Relaxed structures from a DFT study of one H2 molecule in amorphous GeSe

They can include metastable forms, forms that only their symmetry keeps from distorting, and reference structures, such as a clean host or a free molecule. Many lattices were held, and may come from another functional. Learned potentials proposed many of the starting structures, and made any amorphous part.

A cell of the film with one added H2 (52 Ge, 2 H and 52 Se atoms), relaxed in r2SCAN+rVV10:
106
Lattice="14.2856 0.0375 0.1469 0.0337 13.5841 0.0156 0.1496 0.0178 14.1704" pbc="T T T"
Ge 0.061 5.61 0.244
Ge 10.325 5.626 0.162
Se 7.547 12.531 0.23
Se 3.472 2.436 0.483
Se 12.787 2.783 0.592
Ge 2.638 10.172 0.678
Se 3.989 12.462 0.687
Ge 7.166 7.13 0.826
Se 2.966 6.3 1.134
Ge 14.196 12.564 1.117
Se 9.494 7.582 1.173
Ge 6.577 4.759 1.353
H 9.065 10.394 1.474
Se 6.085 9.101 1.636
Se 12.227 10.982 1.564
Ge 4.163 4.366 1.71
Ge 5.985 0.231 1.81
Ge 11.116 3.973 1.829
Se 9.33 2.382 2.037
Ge 0.366 1.749 2.212
H 9.16 10.431 2.214
Ge 11.091 13.077 2.679
Se 1.215 11.284 2.82
Ge 7.792 3.828 3.296
Se 14.074 7.634 3.252
Se 0.444 3.936 3.41
Ge 13.546 9.97 3.355
Se 2.768 1.005 3.562
Se 6.854 12.374 3.613
Ge 3.863 3.177 3.819
Ge 5.654 8.552 3.885
Ge 12.412 4.374 3.965
Se 13.11 0.48 4.086
Se 5.42 6.225 4.326
Se 3.878 9.897 4.546
Se 10.076 11.606 4.469
Ge 6.1 2.576 4.71
Se 9.107 5.189 4.695
Se 10.656 8.146 4.757
Ge 12.551 6.71 4.916
Ge 11.873 10.199 5.185
Ge 12.126 2.328 5.327
Ge 6.348 0.206 5.418
Se 9.85 1.653 5.405
Se 7.328 9.038 5.521
Ge 2.923 7.125 5.667
Ge 2.61 1.158 5.969
Ge 3.257 3.613 6.151
Ge 6.596 6.684 6.547
Se 0.928 8.706 6.529
Se 4.303 13.131 6.577
Ge 8.869 3.653 6.714
Ge 5.217 10.003 6.742
Ge 10.193 13.079 6.75
Se 5.578 3.534 6.886
Se 0.774 13.577 6.975
Se 1.895 5.217 7.063
Ge 13.231 7.487 7.221
Se 7.744 13.175 7.274
Se 4.471 7.723 7.615
Ge 12.019 9.616 7.601
Ge 12.328 2.675 7.801
Se 10.932 4.584 7.798
Se 9.833 10.373 8.19
Ge 1.63 10.149 8.47
Se 11.393 0.845 9.014
Ge 1.004 1.132 9.043
Se 14.211 3.283 9.125
Se 3.321 1.819 9.256
Se 13.125 6.52 9.378
Se 13.424 10.551 9.379
Ge 5.124 13.461 9.362
Se 6.766 10.328 9.594
Ge 9.234 1.948 9.669
Se 9.257 7.118 9.697
Se 6.155 5.011 10.141
Se 1.925 8.168 10.199
Ge 8.87 9.395 10.186
Se 3.557 11.69 10.341
Ge 13.791 8.423 10.693
Se 0.226 13.299 10.74
Se 8.633 13.385 10.898
Ge 10.862 12.134 11.151
Ge 7.911 6.056 11.35
Se 10.549 3.249 11.498
Ge 5.188 10.123 11.488
Ge 3.698 2.373 11.703
Se 5.594 0.811 11.827
Ge 2.285 13.121 12.142
Ge 5.236 4.274 12.234
Se 9.798 10.108 12.213
Se 1.4 4.832 12.277
Ge 12.509 1.736 12.432
Ge 2.877 8.55 12.5
Se 6.703 7.644 12.721
Ge 8.925 4.424 12.868
Ge 3.509 6.058 12.868
Se 12.37 6.136 12.944
Ge 5.707 12.191 13.017
Ge 1.637 2.435 13.106
Ge 12.773 8.65 13.08
Ge 8.961 0.863 13.176
Se 1.056 11.197 13.211
Se 11.364 13.301 13.414
Ge 7.009 3.126 13.702
Se 0.758 8.07 13.919

A cell of the film with one added H2 (52 Ge, 2 H and 52 Se atoms), relaxed in r2SCAN+rVV10:
106
Lattice="14.2856 0.0375 0.1469 0.0337 13.5841 0.0156 0.1496 0.0178 14.1704" pbc="T T T"
Ge 10.334 5.665 0.166
Se 7.589 12.501 0.242
Ge 0.061 5.607 0.251
Se 3.507 2.445 0.465
Se 12.775 2.803 0.583
Ge 2.602 10.165 0.693
Se 3.999 12.439 0.734
Ge 7.2 7.167 0.851
Se 2.968 6.308 1.145
Ge 14.131 12.543 1.124
Se 9.522 7.63 1.188
Ge 6.591 4.787 1.355
Se 12.152 10.957 1.555
Ge 4.174 4.377 1.708
Se 6.192 9.174 1.663
Ge 6.023 0.24 1.792
Ge 11.104 3.991 1.829
Se 9.326 2.393 2.031
Ge 0.332 1.735 2.182
Ge 11.046 13.06 2.671
Se 1.155 11.255 2.822
Se 14.024 7.615 3.239
Ge 7.788 3.832 3.3
Ge 13.484 9.945 3.341
Se 0.431 3.917 3.391
Se 2.747 0.985 3.547
Se 6.879 12.41 3.617
Ge 3.845 3.152 3.789
Ge 5.675 8.605 3.891
Ge 12.404 4.364 3.964
Se 13.089 0.46 4.063
Se 5.424 6.272 4.271
Se 10.017 11.559 4.425
Se 3.879 9.935 4.531
Ge 6.084 2.587 4.697
Se 9.092 5.173 4.726
Se 10.617 8.109 4.801
Ge 12.528 6.692 4.928
Ge 11.823 10.178 5.176
Ge 12.137 2.313 5.314
Ge 6.347 0.229 5.429
Se 9.859 1.645 5.402
Ge 2.892 7.142 5.601
Se 7.305 9.075 5.571
Ge 2.608 1.155 5.954
Ge 3.212 3.624 6.101
Ge 6.567 6.67 6.513
Se 0.918 8.713 6.51
Se 4.314 13.15 6.579
Ge 10.181 13.049 6.714
Se 5.533 3.633 6.821
Ge 8.887 3.616 6.75
Ge 5.167 9.994 6.763
Se 1.835 5.235 6.979
Se 0.79 13.565 6.977
Ge 13.224 7.49 7.218
Se 7.747 13.189 7.281
Se 4.425 7.693 7.572
Ge 12.021 9.626 7.598
Ge 12.393 2.648 7.783
Se 10.97 4.546 7.795
Se 9.843 10.396 8.208
Ge 1.659 10.122 8.465
Se 11.518 0.78 8.984
H 6.628 1.816 9.047
Ge 1.037 1.115 9.051
Se 14.269 3.278 9.111
Se 3.362 1.763 9.266
Se 13.117 6.523 9.375
Se 13.453 10.556 9.368
H 6.5 2.404 9.498
Ge 5.1 13.34 9.455
Ge 9.396 1.945 9.632
Se 6.749 10.317 9.608
Se 9.268 7.127 9.697
Se 6.118 5.11 10.152
Se 1.926 8.14 10.198
Ge 8.868 9.403 10.188
Se 3.497 11.632 10.443
Ge 13.795 8.425 10.686
Se 0.246 13.299 10.756
Se 8.656 13.424 10.862
Ge 10.86 12.141 11.129
Ge 7.919 6.079 11.353
Se 10.606 3.279 11.517
Ge 5.197 10.08 11.531
Ge 3.708 2.367 11.706
Se 5.578 0.755 11.871
Ge 5.239 4.286 12.237
Se 9.794 10.126 12.21
Ge 2.273 13.126 12.205
Se 1.407 4.835 12.285
Ge 12.519 1.737 12.435
Ge 2.878 8.55 12.498
Se 6.728 7.665 12.746
Ge 8.94 4.442 12.864
Ge 3.509 6.063 12.882
Se 12.381 6.149 12.947
Ge 1.65 2.438 13.116
Ge 12.781 8.661 13.075
Ge 5.705 12.143 13.071
Ge 8.961 0.857 13.159
Se 1.022 11.198 13.236
Se 11.361 13.304 13.4
Ge 7.025 3.146 13.702
Se 0.759 8.067 13.921

A cell of the film with one added H2 (52 Ge, 2 H and 52 Se atoms), relaxed in r2SCAN+rVV10:
106
Lattice="14.2856 0.0375 0.1469 0.0337 13.5841 0.0156 0.1496 0.0178 14.1704" pbc="T T T"
Ge 0.071 5.617 0.246
Ge 10.338 5.645 0.187
Se 7.594 12.513 0.274
Se 3.492 2.453 0.477
Se 12.789 2.809 0.583
Ge 2.653 10.185 0.662
Se 4.014 12.466 0.661
Ge 7.168 7.155 0.878
Se 2.987 6.322 1.118
Se 9.498 7.637 1.133
Ge 14.171 12.562 1.072
Ge 6.586 4.772 1.372
Se 12.224 10.951 1.542
Ge 4.169 4.383 1.716
Se 6.193 9.172 1.705
Ge 6 0.234 1.814
Ge 11.123 3.985 1.851
Se 9.336 2.388 2.031
Ge 0.366 1.738 2.183
Ge 11.09 13.063 2.637
Se 1.229 11.32 2.771
Ge 7.797 3.824 3.304
Se 14.181 7.655 3.272
Ge 13.58 9.987 3.344
Se 0.462 3.919 3.387
Se 2.778 0.994 3.549
Se 6.844 12.383 3.632
Ge 3.864 3.168 3.813
Ge 5.65 8.582 3.919
Ge 12.439 4.367 3.97
Se 13.113 0.468 4.061
Se 5.378 6.246 4.285
Se 10.036 11.577 4.387
Se 10.738 8.186 4.508
Se 3.855 9.911 4.565
Ge 6.099 2.586 4.73
Se 9.112 5.198 4.68
Ge 12.587 6.728 4.862
Ge 11.866 10.227 5.137
Ge 12.14 2.308 5.317
Ge 6.347 0.216 5.437
Se 9.859 1.642 5.384
Ge 2.841 7.126 5.615
Se 7.278 9.031 5.601
Ge 2.602 1.151 5.955
Ge 3.221 3.612 6.132
Ge 6.493 6.638 6.539
Se 0.893 8.739 6.517
Se 4.304 13.138 6.588
Ge 8.88 3.647 6.69
Ge 10.184 13.057 6.713
H 9.514 7.285 6.759
Ge 5.147 9.959 6.792
Se 5.539 3.562 6.892
Se 1.814 5.202 7.004
Se 0.775 13.562 6.965
Ge 13.188 7.513 7.184
Se 7.749 13.163 7.282
H 9.31 7.057 7.444
Se 4.372 7.665 7.591
Ge 11.985 9.641 7.569
Ge 12.328 2.63 7.792
Se 10.948 4.545 7.789
Se 9.81 10.351 8.238
Ge 1.604 10.166 8.465
Se 11.358 0.809 8.988
Ge 1.008 1.108 9.04
Se 14.198 3.248 9.129
Se 3.323 1.802 9.26
Se 13.128 6.515 9.327
Se 13.397 10.548 9.358
Ge 5.137 13.459 9.354
Se 6.775 10.134 9.602
Ge 9.225 1.958 9.665
Se 9.535 7.098 10.094
Se 6.223 5.055 10.157
Se 1.907 8.172 10.177
Ge 8.92 9.372 10.278
Se 3.599 11.67 10.338
Ge 13.773 8.41 10.665
Se 0.235 13.277 10.735
Se 8.628 13.39 10.892
Ge 10.856 12.153 11.181
Se 10.535 3.267 11.504
Ge 7.919 6.064 11.478
Ge 5.209 10.108 11.521
Ge 3.713 2.371 11.706
Se 5.619 0.817 11.827
Ge 2.306 13.114 12.12
Ge 5.252 4.281 12.226
Se 1.404 4.83 12.278
Se 9.736 10.217 12.302
Ge 12.499 1.77 12.428
Ge 2.864 8.55 12.478
Se 6.649 7.645 12.789
Ge 8.923 4.395 12.946
Ge 3.518 6.062 12.853
Se 12.381 6.109 12.95
Ge 5.766 12.19 13.02
Ge 1.65 2.44 13.11
Ge 12.757 8.623 13.056
Ge 8.946 0.859 13.178
Se 1.076 11.194 13.189
Se 11.354 13.346 13.425
Ge 6.991 3.109 13.738
Se 0.746 8.078 13.896

A cell of the film with one added H2 (52 Ge, 2 H and 52 Se atoms), relaxed in r2SCAN+rVV10:
106
Lattice="14.2856 0.0375 0.1469 0.0337 13.5841 0.0156 0.1496 0.0178 14.1704" pbc="T T T"
Ge 10.367 5.678 0.195
Se 7.614 12.477 0.244
Ge 0.151 5.664 0.278
Se 3.503 2.463 0.463
Se 12.815 2.809 0.56
Ge 2.668 10.174 0.64
Se 4.04 12.466 0.651
Ge 7.204 7.15 0.837
Ge 14.169 12.528 1.111
Se 3.027 6.337 1.173
Se 9.512 7.616 1.235
Ge 6.602 4.779 1.363
Se 6.187 9.15 1.649
Se 12.2 10.924 1.557
Ge 4.193 4.376 1.725
Ge 6.042 0.221 1.778
Ge 11.159 3.997 1.83
Se 9.369 2.407 2.003
Ge 0.352 1.713 2.168
Ge 11.053 13.013 2.66
Se 1.2 11.261 2.806
Ge 7.827 3.828 3.289
Se 14.102 7.607 3.255
Ge 13.546 9.938 3.349
Se 0.468 3.866 3.418
Se 2.81 0.967 3.521
Se 6.904 12.37 3.589
Ge 3.905 3.128 3.799
Ge 5.719 8.576 3.884
Se 13.091 0.424 4.03
Ge 12.443 4.34 3.973
Se 5.462 6.244 4.319
Se 10.052 11.512 4.433
Se 3.948 9.936 4.533
Ge 6.145 2.557 4.697
Se 9.141 5.174 4.702
Se 10.695 8.085 4.801
Ge 12.605 6.671 4.939
Ge 11.883 10.162 5.184
Ge 12.088 2.258 5.26
Ge 6.402 0.19 5.405
Se 9.807 1.616 5.356
Se 7.386 9.031 5.533
Ge 2.995 7.176 5.601
Ge 2.634 1.108 5.925
Ge 3.284 3.593 6.118
Se 0.979 8.726 6.51
Ge 6.628 6.691 6.551
Se 4.372 13.132 6.564
Ge 8.911 3.635 6.718
Ge 5.277 10.025 6.738
Ge 10.218 13.038 6.682
Se 5.602 3.52 6.864
Se 0.905 13.35 6.928
Se 1.984 5.271 6.996
Ge 13.302 7.485 7.224
Se 7.792 13.119 7.256
Se 4.501 7.752 7.585
Ge 12.077 9.608 7.604
Ge 12.342 2.565 7.71
Se 11.015 4.521 7.775
Se 9.898 10.37 8.216
Se 0.137 3.128 8.526
Ge 1.697 10.152 8.457
Ge 1.088 1.008 8.943
Se 11.431 0.808 9.024
Se 3.377 1.778 9.241
Se 13.24 6.491 9.367
Se 13.494 10.544 9.377
Ge 5.187 13.448 9.366
Se 6.811 10.262 9.581
Ge 9.247 1.886 9.655
Se 9.349 7.08 9.711
Se 6.227 5.008 10.147
Se 2.005 8.166 10.208
Ge 8.925 9.353 10.185
Se 3.608 11.692 10.351
Ge 13.868 8.41 10.682
Se 0.262 13.321 10.72
Se 8.668 13.314 10.876
H 13.525 3.851 11.011
Ge 10.902 12.079 11.164
Ge 7.978 6.047 11.363
Se 10.509 3.177 11.539
H 13.145 4.25 11.52
Ge 5.237 10.113 11.483
Ge 3.744 2.376 11.7
Se 5.653 0.811 11.828
Ge 2.324 13.143 12.134
Ge 5.299 4.273 12.242
Se 9.823 10.067 12.225
Se 1.509 4.915 12.301
Ge 12.483 1.68 12.453
Ge 2.957 8.572 12.5
Se 6.778 7.659 12.721
Ge 8.96 4.434 12.919
Ge 3.608 6.093 12.904
Se 12.413 6.235 13.013
Ge 5.779 12.175 13.007
Ge 8.982 0.826 13.144
Ge 1.67 2.499 13.089
Ge 12.851 8.734 13.062
Se 1.087 11.212 13.19
Se 11.352 13.253 13.444
Ge 7.049 3.131 13.735
Se 0.818 8.108 13.93

A cell of the film with one added H2 (52 Ge, 2 H and 52 Se atoms), relaxed in r2SCAN+rVV10:
106
Lattice="14.2856 0.0375 0.1469 0.0337 13.5841 0.0156 0.1496 0.0178 14.1704" pbc="T T T"
Ge 10.318 5.639 0.205
Se 7.567 12.464 0.28
Ge 14.292 5.626 0.445
Se 3.515 2.408 0.483
Se 12.741 2.779 0.596
Ge 2.594 10.131 0.692
Se 3.983 12.416 0.696
Ge 7.157 7.129 0.86
Ge 14.099 12.511 1.114
Se 2.955 6.277 1.153
Se 9.477 7.607 1.197
Ge 6.568 4.752 1.382
Se 12.132 10.915 1.565
Ge 4.156 4.346 1.734
Se 6.155 9.132 1.689
Ge 5.976 0.192 1.822
Ge 11.09 3.972 1.868
Se 9.306 2.376 2.053
Ge 0.281 1.69 2.183
Ge 11.008 13.015 2.676
Se 1.126 11.247 2.825
Ge 7.761 3.805 3.328
Se 14.025 7.593 3.275
Se 0.407 3.857 3.406
Ge 13.47 9.923 3.359
Se 2.731 0.94 3.548
Se 6.813 12.349 3.649
Ge 3.83 3.106 3.809
Ge 5.637 8.547 3.914
Ge 12.391 4.33 3.998
Se 13.043 0.425 4.077
Se 5.373 6.215 4.304
Se 9.975 11.517 4.426
Se 3.837 9.878 4.546
Ge 6.06 2.554 4.742
Se 9.069 5.159 4.736
Se 10.603 8.076 4.797
Ge 12.518 6.667 4.953
Ge 11.791 10.152 5.178
Ge 12.086 2.273 5.333
Se 9.804 1.621 5.414
Ge 6.311 0.187 5.453
Ge 2.83 7.113 5.582
Se 7.25 9.017 5.611
Ge 2.563 1.104 5.956
Ge 3.164 3.569 6.11
Se 0.885 8.704 6.533
Ge 6.506 6.614 6.557
Se 4.271 13.105 6.601
Ge 8.838 3.614 6.748
Ge 10.141 13.026 6.726
Ge 5.096 9.918 6.792
Se 5.479 3.548 6.894
Se 1.701 5.174 6.855
Se 0.741 13.52 6.987
Ge 13.192 7.483 7.244
Se 7.71 13.147 7.304
Se 4.354 7.607 7.587
Ge 11.979 9.613 7.602
Ge 12.305 2.616 7.804
Se 10.917 4.533 7.815
Se 9.798 10.358 8.218
Ge 1.601 10.149 8.475
Se 11.357 0.784 9.003
Ge 0.985 1.078 9.057
Se 14.191 3.228 9.127
Se 3.298 1.757 9.282
Se 13.106 6.509 9.398
Se 13.396 10.547 9.379
Ge 5.093 13.402 9.401
H 2.78 5.061 9.649
Se 6.721 10.248 9.605
Ge 9.218 1.915 9.689
Se 9.261 7.086 9.728
H 3.509 5.171 9.775
Se 6.219 4.938 10.174
Se 1.887 8.172 10.22
Ge 8.844 9.36 10.206
Se 3.529 11.643 10.395
Ge 13.756 8.424 10.707
Se 0.204 13.268 10.77
Se 8.616 13.344 10.912
Ge 10.842 12.09 11.163
Ge 7.93 6.033 11.397
Se 10.539 3.228 11.519
Ge 5.172 10.072 11.523
Ge 3.686 2.335 11.737
Se 5.586 0.766 11.853
Se 9.759 10.078 12.236
Ge 2.262 13.092 12.183
Ge 5.237 4.236 12.26
Ge 12.489 1.712 12.438
Se 1.355 4.781 12.361
Ge 2.845 8.515 12.524
Se 6.685 7.614 12.748
Ge 8.932 4.405 12.917
Ge 3.475 6.017 12.887
Se 12.352 6.126 12.971
Ge 5.721 12.136 13.048
Ge 12.748 8.64 13.1
Ge 8.944 0.811 13.195
Ge 1.636 2.384 13.169
Se 1.02 11.162 13.229
Se 11.351 13.272 13.419
Ge 7.01 3.109 13.74
Se 0.729 8.042 13.941
